We ran the study of adsorption in the RPA (on RPBE's orbitals and structures) on a (311) slab of orthorhombic Re₂Rh in Cmcm (sites: 2) and found that its RPA energy of atop OH relative to its most stable non-atop site is 0.13 eV.